Ti4Co2Al3Ga3 (space group No. 139) was studied in SOGGA (remark: doubtful), where its mixing enthalpy with respect to P4/mmm Ti2CoAl3 and P4/mmm Ti2CoGa3 equals -2.311 meV/atom.